Computed values

## fully passivated Si(100)-2×1 with one NH2 on each dimer atom along one side of the row and one H on each along the other, band of the Si-N stretch of NH bonded to Hf and Si (one mode per cell) at the reacting site after the step N-H* + Hf(NEtMe)4 → N-Hf(NEtMe)3* + HNEtMe, slab model with a cell area of 1.2 nm²
DFT (PBEsol) results
remark: the product may have lower forms
mean length of the stretching bonds: 1.728 Å

## 4H-SiC (P6_3mc, #186), (Ti_Si–F_C) defect complex, 4H polytype, charge 0, spin 1/2, on the hexagonal site of Si and the quasi-cubic site of C, about Cs symmetry, nucleus: C with 4 Si at 1.85 to 1.89 Å, 3.53 Å from the atom with the most spin, mean of 2 alike
r²SCAN on HSE06 geometries results
net spin on the atom (in its Voronoi cell): 0.018 electrons

## amorphous gallium-zinc oxide (5:1 Ga:Zn), Ga atom (bonded to 3 O and 1 H; to 4 O without the defect; 1.73 Å from the defect) at an O vacancy holding one H (charge +1; as H on metal; the missing O was bonded to 3 Ga; nearest metals Ga at 1.6 Å, Ga at 1.9 Å, Ga at 3.0 Å, Ga at 3.2 Å and Ga at 3.6 Å)
DFT (r2SCAN) results
remark: not checked against measurements; a learned potential made the glass; includes a lasting rearrangement of the glass; without the cell's charged background, about 0.2 eV higher per unit of positive charge; with the core hole its sign may differ
initial-state Ga 1s binding-energy shift (relative to its element's mean in the defect-free film): 0.97 eV
initial-state Ga 1s binding-energy shift (relative to the same atom without the defect): 0.61 eV

## GaAs, Cr_Ga defect, charge 0, spin 3/2, about C3v symmetry, nucleus: As with 3 Ga at 2.44 to 2.47 Å and 1 Cr at 2.46 Å, 2.46 Å from the atom with the most spin, mean of 3 alike
r²SCAN on HSE06 geometries results
quadrupole coupling eQVzz/h of ⁷⁵As: -47.7 MHz
net spin on the atom (in its Voronoi cell): -0.117 electrons

## cubic InAl3P4 (P-43m, #215), La_Al defect, chemically ordered alloy, elemental reservoirs (Δμ_i = 0 for all species)
rev-vdW-DF2 with HSE06 band edges results
remark: not converged with the cell's size; not checked against measurements
formation energy with Fermi level in mid gap: 0.59 eV
most stable charge with Fermi level in mid gap: 0.00 e

## an In dangling bond (backed by two As and two O) near the interface of Al2O3 on In-terminated InAs(001), 1.0 Å into the InAs from interface 1, the upper cation-terminated (001) face of InAs against Al2O3, total charge +1, reaction: In-H + H in a bond of the channel → bare In + H2
HISS results
remark: one path at one site in one model; the bonds that change differ from those named; not checked against measurements
forward barrier: 0.82 eV
reverse barrier: 1.73 eV
reaction energy (final less initial state): -0.91 eV

## O vacancy with added H near the interface of orthorhombic Hf0.5Zr0.5O2(100) on amorphous SiO2, within orthorhombic-phase Hf0.5Zr0.5O2 at a distance of 5.9 Å from interface 1
DFT (r2SCAN) results
remark: one site in one model; shallow levels aren't counted; the passivant doesn't stay bonded at the defect; a nearby site is lower; a lower state of another sort isn't counted; its depth differs with its charge
stable charge with the Fermi level at the VBM of orthorhombic Hf0.5Zr0.5O2: 3 e
stable charge with the Fermi level at the CBM of orthorhombic Hf0.5Zr0.5O2: -1 e

## cassiterite (SnO2), Ir_Sn defect, net magnetization 1 μB (q = +2), 2 μB (q = +1)
DD-r²SCAN results
remark: such values missed their lab check
vertical emission energy if radiative (electron capture at charge +2): 2.63 eV
vertical photoionization energy (hole release from charge +2): 1.36 eV

## S-decorated O vacancy near the interface of amorphous HfO2 on amorphous SiO2, 1.2 angstroms inside the HfO2 (amorphous) from interface 1
DFT (r2SCAN) results
remark: one site in one model; includes a wider rearrangement of the stack; not checked against measurements
binding energy (positive if bound) relative to a free S atom (charge 0 before and after): 6.17 eV
binding energy (positive if bound) relative to a free S atom (Fermi level at the CBM of amorphous HfO2): 6.17 eV

## cubic C (Fd-3m, #227), Ag_C defect, charge +1, spin 1, about C3v symmetry, nucleus: C with 4 C at 1.52 to 1.55 Å, 2.27 Å from the atom with the most spin, mean of 6 alike
hybrid DFT (HSE06) results
principal ¹³C hyperfine value (smallest in size): 14.3 MHz
principal ¹³C hyperfine value (middle in size): 14.3 MHz
principal ¹³C hyperfine value (largest in size): 21.5 MHz
core-polarization part of the isotropic ¹³C hyperfine coupling: -2.11 MHz

## polar orthorhombic (Pca21) Hf0.25Zr0.75O2 with Al on 12.5% of the cation sites and compensating vacancies on 3.12% of the O sites, fully relaxed, one Zr21Hf7Al4O62 special quasirandom structure (SQS), single-domain, x_1 along the long axis and x_3 along P, with P referenced to fluorite
DFT (PBEsol) results
remark: not checked against measurements; a more distorted form of the stress-free polar phase is lower
elastic constant C44: 71 GPa
elastic constant C55: 41 GPa
elastic constant C66: 80 GPa

## the reaction Hf(CpH)Cl2* → HfCl2* + CpH* on Hf/N-terminated HfN(100)
harmonic transition-state theory on RPBE//rev-vdW-DF2 results
remark: only an estimate, as no saddle converged
log10 of the forward rate constant in s⁻¹ (200 °C): -0.8
log10 of the forward rate constant in s⁻¹ (300 °C): 1.5
log10 of the forward rate constant in s⁻¹ (400 °C): 3.1
log10 of the backward rate constant in s⁻¹ (300 °C, per site at unit coverages): 6.9

## interstitial O near the interface of HfSiO4 on Si(001), 0.5 Å into the Si from interface 2, the lower (001) face of Si against HfSiO4, bonded to 3 Si at charge +2, bonded to 2 Si at charge -2
hybrid DFT (HSE06) results
remark: one site in one model; one charge is only metastable; not converged with the cell's size; its depth differs with its charge; this method missed its lab check; includes rebonding
vertical level above valence band of Si (charge +1 to 0): 1.13 eV
relaxation energy after the vertical transition (charge +1 to 0): 3.59 eV
mass-weighted displacement ΔQ between the charge states (+1/0): 24.9 amu^½ Å

## the reaction Al(iPr-amd)(C2H5)* → Al(iPr-amd)* + C2H5* on Al-terminated NiAl(100), iPr-amd: N,N'-diisopropylacetamidinate
harmonic transition-state theory on optB88-vdW//rev-vdW-DF2 results
remark: the same calculation in rev-vdW-DF2 missed its lab check on barriers; the barrier may be far too high, as the top wasn't joined to the reactant; no saddle, as the path falls straight to the products
log10 of the forward rate constant in s⁻¹ (200 °C): 2.9
log10 of the forward rate constant in s⁻¹ (300 °C): 5.0
log10 of the forward rate constant in s⁻¹ (400 °C): 6.5
log10 of the backward rate constant in s⁻¹ (300 °C, per site at unit coverages): 4.2

## amorphous In-Ga-Zn oxide (In:Ga:Zn = 2:3:1), Ga atom (bonded to 4 O; 3.46 Å from the defect) at interstitial H (charge -1; as a hydroxyl; nearest metals In at 2.3 Å, Ga at 2.5 Å, Ga at 2.6 Å, Ga at 2.7 Å and Zn at 3.0 Å)
DFT (r2SCAN) results
remark: not checked against measurements; a learned potential made the glass; metals trap two of the electrons, and in HSE06 such forms are almost never as stable as charge +1; includes a lasting rearrangement of the glass; without the cell's charged background, about 0.2 eV higher per unit of positive charge; with the core hole its sign may differ
initial-state Ga 1s binding-energy shift (relative to its element's mean in the defect-free film): -0.07 eV
initial-state Ga 1s binding-energy shift (relative to the same atom without the defect): -0.15 eV

## solid Cr(C10H12O)(CO)3 (C10H12O has SMILES OC1CCCc2ccccc21), molecular solid, P21/c, 8 f.u. per primitive cell
r²SCAN+rVV10//rev-vdW-DF2 results
remark: the same calculation in rev-vdW-DF2 missed its lab check on differences between like compounds
static sublimation energy (no vibrations): 139.6 kJ/mol
sublimation enthalpy at 298 K (estimated as the static energy minus 2RT): 134.6 kJ/mol

## alpha-Al2O3, (N_O–Ca_Al) defect complex, charge -1, spin 1/2, about C1 symmetry, nucleus: O with 4 Al at 1.85 to 1.99 Å, 2.59 Å from the atom with the most spin
hybrid DFT (HSE06) results
net p spin on the atom (in its PAW sphere): 0.032 electrons

## amorphous In-Ga oxide (In:Ga = 3:1), O atom (bonded to 4 In at 2.11 to 2.58 Å), defect-free, quenched sample 7
HSE06 on r²SCAN geometries results
remark: such values missed their lab check; a learned potential made the glass
quadrupole coupling C_Q of ¹⁷O: 3.68 MHz

## polar orthorhombic (Pca21) Hf0.75Zr0.25O2 with Y on 12.5% of the cation sites and compensating vacancies on 3.12% of the O sites, fully relaxed, one Hf21Zr7Y4O62 special quasirandom structure (SQS), single-domain, x_1 along the long axis and x_3 along P, with P referenced to fluorite
r²SCAN+rVV10 results
remark: not checked against measurements
piezoelectric constant e33: -0.73 C/m²
piezoelectric constant e31: -0.11 C/m²
piezoelectric constant e32: -1.07 C/m²
piezoelectric constant e15: 0.21 C/m²
piezoelectric constant e24: 0.69 C/m²

## wurtzite AlN (P63mc), Ge on Al's site next to Y on Al's site, charge 0, spin 1/2, about C1 symmetry, nucleus: N with 3 Al at 1.87 to 1.92 Å and 1 Ge at 1.95 Å, 1.95 Å from the atom with the most spin
r²SCAN on HSE06 geometries results
remark: this charge is never the stable one
quadrupole coupling eQVzz/h of ¹⁴N: 1.63 MHz
net spin on the atom (in its Voronoi cell): 0.131 electrons

## NH3-assisted Ge-Si hydrolysis step in aqueous etching of SiGe (modeled by the GeH(SiH3)2-SiH3 cluster), 3 extra explicit H2O, [etchant] = 1 M, direct route, no adduct
ωB97M-V/C-PCM//B3LYP-D4 results
remark: this method missed its lab check; the change with temperature is unreliable; ωB97M-V's barriers for Ge and SiGe are far above those from measured etch rates
log10 of the Eyring rate per bond in s⁻¹ (80 °C, 1 mol/L of etchant): -15.7

## Aurivillius-phase SrBi2Ta2O9 (Cmc21), Cr on Ta's site
r²SCAN with HSE06 band edges results
remark: less sure for a partly filled d or f shell; a charge may not be stable; the host's gap is unsure; this method missed its lab check
transition level above valence band (0/-1): 1.79 eV
transition level below conduction band (0/-1): 1.98 eV
transition level above valence band (-1/-2): 1.99 eV
transition level below conduction band (-1/-2): 1.78 eV

## hexagonal V2AlC (P6_3/mmc, #194), migration of the N interstitial, slowest axis ∥ [001]
r²SCAN+rVV10 + harmonic transition-state theory on rescaled r²SCAN geometries and vibrations results
remark: not checked against measurements; one saddle of the network is mostly a move of host atoms, with an assumed prefactor; most of the impurity would be trapped at vacancies, so a measured diffusivity would be lower
log10 of the diffusivity in m²/s (100 °C): -58.5
log10 of the diffusivity in m²/s (400 °C): -34.8
log10 of the diffusivity in m²/s (800 °C): -23.8
activation energy of diffusion (Arrhenius slope at 400 °C): 3.94 eV
log10 of the diffusion prefactor D0 in m²/s (400 °C): -5.3

## amorphous indium-gallium oxide (1:2 In:Ga), O atom (bonded to 3 Ga at 1.86 to 1.92 Å), pristine, quenched model 5
DFT (r2SCAN) results
remark: such values missed their lab check; a learned potential made the glass
quadrupole coupling C_Q of ¹⁷O: 6.51 MHz
field-gradient asymmetry η: 0.24

## V segregated at the Σ3 (112)[1-10] symmetric tilt grain boundary in fcc Cu, 1 solute atom per 0.63 nm²
DFT (r2SCAN) results
remark: this method missed its lab check
segregation energy from a substitutional site in bulk Cu (negative if bound) (most stable site): -0.17 eV

## rhombohedral perovskite LaAlO3, Hf_Al defect, at the chemical-potential limit giving the lowest formation energy, Δμ(Hf) = -0.7 eV, Δμ(Al) = -0.43 eV (elemental references)
r²SCAN with HSE06 band edges results
remark: not checked against measurements
formation energy with Fermi level at valence band top (charge +1): -3.02 eV
formation energy with Fermi level in mid gap: -0.36 eV

## amorphous InGaZnO_x (In/Ga/Zn molar ratio 1/1/2), O atom (bonded to 1 In and 3 Zn; 2.62 Å from the defect) at an O vacancy with one H 2.1 Å away (charge -1; as H on metal; the missing O was bonded to 2 Ga and 1 Zn; the metals nearest to the vacant site are Ga at 1.4 Å, Ga at 1.4 Å, Zn at 2.1 Å, In at 3.1 Å and Zn at 3.1 Å)
HSE06 on r²SCAN geometries results
remark: such values missed their lab check; a learned potential made the glass; metals trap two of the electrons, and in HSE06 such forms are almost never as stable as charge +1
quadrupole coupling C_Q of ¹⁷O: 2.06 MHz

## bare Co(0001) surface, C atom (in CH3; bonded to 3 H, and to 3 Co of the surface) of the adsorbed product of the step NMe2* → NMe* + CH3* (earlier: NMe2 is adsorbed alone), θ = 1.19 nm⁻²
RPBE ΔSCF on r²SCAN+rVV10 geometries results
remark: its lab check passed, but had no case like this; the product may have lower forms
core-level C 1s binding energy (from the Fermi level, calibrated to one measured line): 283.91 eV

## NH/TiN(111) (1 ML, bulk-continuation N sites), N atom (in C6H18N3Ti; bonded to 2 C and Ti; accepting an H bond from N; one of 2 alike) of the adsorbed product of the step N-Ti(NEtMe)3* + NH3 → N-Ti(NH2)(NEtMe)2* + HNEtMe (earlier: Ti(NEtMe)4 binds at N-H and loses NEtMe as HNEtMe), θ = 1.08 nm⁻²
r²SCAN ΔSCF on r²SCAN+rVV10 geometries results
remark: not checked against measurements; an idealized termination; the product may have lower forms; the hole is probably overscreened in this small cell
core-level N 1s binding-energy shift (relative to N bonded to 2 C and Ti in gaseous Ti(NEtMe)4, after adding the adsorbate-free surface's work function): -2.28 eV
final-state (screening) part of the N 1s shift (relative to N bonded to 2 C and Ti in gaseous Ti(NEtMe)4, after adding the adsorbate-free surface's work function): -1.53 eV

## amorphous Ga2O3, Ga atom (neighbours O at 1.90, 1.94, 1.96, 1.96 and 1.98 Å; nearest metal Ga at 2.88 Å; 2.7 Å from the defect) at an O vacancy (charge +2; the missing O was bonded to 4 Ga; nearest metals Ga at 2.0 Å, Ga at 2.1 Å, Ga at 2.5 Å, Ga at 2.7 Å and Ga at 3.1 Å)
DFT (r2SCAN) results
remark: such values missed their lab check; a learned potential made the glass
quadrupole coupling C_Q of ⁷¹Ga: 18.1 MHz
field-gradient asymmetry η: 0.03

## V_In near the Al2O3/In0.5Ga0.5As(001) interface (As-terminated In0.5Ga0.5As), depth 8.4 Å in In0.5Ga0.5As from interface 2, the lower (001) In0.5Ga0.5As face, As-terminated, in contact with Al2O3, bonded to 4 As
DFT (r2SCAN) results
remark: one site in one model; a metastable level in HSE06; the defect moves or rebonds away from this site; the same calculation in HSE06 missed its lab check
transition level above valence band of In0.5Ga0.5As (+3/+2): 0.05 eV

## gaseous InCl(OiPr), name: chloro(isopropoxo)indium
G0W0@ωB97X-D3(BJ)//ωB97X-D3(BJ) results
remark: not checked against measurements
binding energy of occupied level 7 (counted from the highest, with levels of like energy grouped): 12.4 eV
binding energy of occupied level 8 (counted from the highest, with levels of like energy grouped): 12.8 eV
binding energy of occupied level 9 (counted from the highest, with levels of like energy grouped): 13.0 eV
binding energy of occupied level 10 (counted from the highest, with levels of like energy grouped): 14.0 eV
binding energy of occupied level 11 (counted from the highest, with levels of like energy grouped): 14.2 eV
binding energy of occupied level 12 (counted from the highest, with levels of like energy grouped): 15.0 eV